DFT results

Calculations on the indium–gold complex (In_Si–Au_Si) in c-Si (charge -1, spin 1/2, about Cs symmetry, nucleus: Si with 4 Si at 2.35 to 2.37 Å, 2.36 Å from the atom with the most spin, mean of 2 alike) with HSE06 (remark: the isotropic part lacks core polarization) yield a ²⁹Si Fermi contact term of -14.0 MHz and an axial spin-dipolar term b of the ²⁹Si A-tensor (A∥ = a_iso + 2b) of -3.69 MHz. Calculations on an In atom (bonded to 6 O; 2.76 Å from the defect) at interstitial H (charge -1; as H on metal; nearest metals In at 1.8 Å, Zn at 2.0 Å, Ga at 2.7 Å, In at 2.8 Å and Zn at 2.9 Å) in amorphous 3:1:2 indium-gallium-zinc oxide with HSE06 on r2SCAN geometries (remark: such values missed their lab check, which had only other elements; a learned potential made the glass; usually not the lowest form at this charge; includes a lasting rearrangement of the glass) yield a ¹¹⁵In NQCC (C_Q) of 290 MHz. With rev-vdW-DF2, we obtain for adsorbed atomic H on Al-terminated Al₃Ta(110) precovered with N(CH₃)₂ at 3.6 × 10¹⁴ cm⁻² (1.4 nm² surface supercell) (remark: this method missed its lab check on clean surfaces) a ΔE_form, H₂(g) reference of -0.32 eV and a ΔΔE_ads vs. clean surface (positive = weaker binding) of -0.38 eV. Calculations on oxygen at an interstitial site (Oᵢ) in beta-Si₃N₄ (defect charge of -2) with PBEsol (partly with r2SCAN force constants) + T-matrix (remark: not checked against measurements; the defect's scattering is probably a little low; a charged defect's resonance can depend on the cell's size; this method makes the pure crystal's conductivity far too high) yield a lowest frequency of resonant phonon scattering, identified from phase shifts, sharp or broad of 5.7 THz. With rev-vdW-DF2, we obtain for Ru(CO)/RuAl(110) with mixed Al/Ru termination (remark: some starts fell apart, so it may be short-lived) a C–O bond length in the adsorbate of 1.25 Å. Calculations on the vacancy–silicon complex (V_O–Si_Hf) in orthorhombic HfO₂ (space group Pca2₁, no. 29) (charge 0, at a 3-fold site of O, C1 symmetry, atom: the defect's Si, with 3 O as neighbours) with PBEsol at r2SCAN's lattice yield a highest local vibrational mode (LVM) frequency with only this atom allowed to move of 424 cm^-1. Calculations on SiF_ads → F_ads + Si_ads on the (111) surface of platinum with RPBE//rev-vdW-DF2 (remark: not checked against measurements) yield a reaction energy with each species adsorbed separately of 2.55 eV. Calculations on aqueous In-O scission with HF as the etching species (In(OH)₂(H₂O)-OIn(OH)₂(H₂O) cluster for In₂O₃) (microsolvated by 3 extra waters, 1 mol/L etchant, metal binds the entering ligand first) with ωB97M-V/SMD//B3LYP-D4 (remark: this method missed its lab check; includes the metal's uptake of water; the metal may hold too few waters; forms with a further bridge, which can be much lower, were left out) yield a ΔG of the reactant complex vs. separated reactants (25 °C) of -75.3 kJ mol⁻¹, a G_rel of the 1st TS (forming In–F bond, 25 °C, zero at separated reactants) of -44.8 kJ mol⁻¹, a relative free energy of TS2 at 25 °C (In-O cleavage, separated reactants taken as zero) of -48.5 kJ mol⁻¹ and a G(product complex) − G(separated reactants) at 25 °C of -57.6 kJ mol⁻¹. With LAK on r2SCAN geometries, we obtain for an H atom (neighbours Zn at 1.64 Å (which has 3 O), In at 1.98 Å (5 O); nearest O at 2.70 and 2.76 Å) at an O vacancy holding one H (charge 0; as H on metal; the missing O was bonded to 3 In and 1 Zn; nearest metals Zn at 1.8 Å, In at 2.2 Å, In at 2.4 Å, In at 2.6 Å and Zn at 3.0 Å) in InGaZnO₄ (amorphous) (remark: not checked against measurements; a learned potential made the glass; it may ionize in a larger cell; this form is never the stable one in HSE06) an isotropic hyperfine coupling a_iso(¹H) of 5.6 MHz, an A_min(¹H) (hyperfine principal value of smallest magnitude) of 4.8 MHz, a middle eigenvalue of the ¹H hyperfine matrix (ordered by magnitude) of 5.0 MHz and a strongest principal hyperfine coupling to the hydrogen-1 nucleus of 7.1 MHz. Calculations on bismuth diffusing by the vacancy mechanism in cubic TiC (space group Fm-3m, no. 225) (replacing titanium, with a titanium-site vacancy as its partner) with r2SCAN (remark: this method missed its lab check; a lower path may be missing) yield an extrinsic diffusion activation energy (fixed vacancy concentration) of 2.44 eV. With HSE06, we obtain for the vacancy–indium complex (V_O–In_Ga) in monoclinic Ga₂O₃ (ground-state configuration in each charge state) (remark: the pair may not be bound; its two charges lie on unlike sites or axes; not checked against measurements) a defect level E(+2/0) − Ev, hydrostatic strain with ΔV/V₀ = -1.5% of 2.532 eV, a defect level E(+2/0) − Ev, hydrostatic strain with ΔV/V₀ = +1.5% of 2.681 eV, an ε(+2/0) − E_VBM at -2% biaxial (001) strain of 2.483 eV, an ε(+2/0) − E_VBM at +2% biaxial (001) strain of 2.670 eV, a (+2/0) charge transition level above the VBM at -1% strain under uniaxial stress along [100] of 2.635 eV and a (+2/0) charge transition level above the VBM at +1% strain under uniaxial stress along [100] of 2.578 eV. Calculations on a Zn atom (bonded to 4 O; 2.72 Å from the defect) at an O vacancy (charge 0; the missing O was bonded to 1 Ga and 3 Zn; nearest metals Ga at 1.5 Å, Zn at 1.6 Å, Zn at 2.7 Å, Zn at 2.8 Å and Zn at 3.1 Å) in amorphous gallium zinc oxide with an atomic Ga:Zn ratio of 1:5 with r2SCAN (remark: not checked against measurements; a learned potential made the glass; with the core hole its sign may differ) yield an initial-state chemical shift of the Zn 1s binding energy from its mean in the defect-free film of 0.29 eV and a defect-induced initial-state shift in the Zn 1s binding energy of the same atom of 0.14 eV. Calculations on an O atom (bonded to 3 In; 2.07 Å from the defect) at an O vacancy holding two H (charge +2; as one H on metal and a hydroxyl; the missing O was bonded to 4 In; nearest metals In at 2.1 Å, In at 2.2 Å, In at 2.5 Å, In at 2.6 Å and Ga at 3.6 Å) in amorphous In-Ga oxide (In:Ga = 2:1) with r2SCAN (remark: such values missed their lab check; a learned potential made the glass) yield a C_Q (e²qQ/h) of ¹⁷O of 5.92 MHz and an electric-field-gradient (EFG) asymmetry η of 0.26. Calculations on MgZnO2 (Pmc21) with Sb on 6.25% of the Zn sites (1.3×10²¹ cm⁻³) (ordered alloy, periodic array of neutral dopants, at the undoped r2SCAN lattice, site symmetry m, no spin-orbit coupling) with r2SCAN (remark: not checked against measurements; another form is close in energy, and other methods may prefer it) yield an εF − εc for the undoped host with a jellium background at matched electron concentration of 1.101 eV. Calculations on the silicon–lithium complex (Si_Ga–Li_Ga) in wurtzite GaN (space group P6₃mc, no. 186) (charge 0, spin 1/2, about Cs symmetry, nucleus: Ga with 4 N at 1.95 Å, 4.37 Å from the atom with the most spin, mean of 2 alike) with r2SCAN on HSE06 geometries yield an e²qQ/h for ⁶⁹Ga of 2.18 MHz and a spin density integrated over the atom's Voronoi cell of 0.001 electrons. With ωB97M-V/C-PCM//B3LYP-D4, we obtain for the aqueous cleavage of the Si-O bond of Si(OH)2-O in the ring Si(OH)2O(SiH2O)4 (a cluster model of SiO2) by HF2⁻ with NH4⁺ (microsolvated by 3 additional H2O, c(preassociated etchant) = 1 mol/L, associative path) (remark: this method missed its lab check) a ΔG of the reactant complex vs. separated reactants (25 °C) of 8.2 kJ mol⁻¹, a G_rel of the 1st TS (forming Si–F bond, 25 °C, zero at separated reactants) of 42.8 kJ mol⁻¹, a free energy of intermediate 1 (adduct) at 25 °C with respect to the separated reactants of 25.4 kJ mol⁻¹, a ΔG of the second intermediate vs. separated reactants (adduct, 25 °C) of 32.1 kJ mol⁻¹, a Gibbs free energy change from the isolated reactants to transition state 3 (silicon–oxygen bond scission) at 25 °C of 41.4 kJ mol⁻¹ and a G(product complex) − G(separated reactants) at 25 °C of 12.0 kJ mol⁻¹.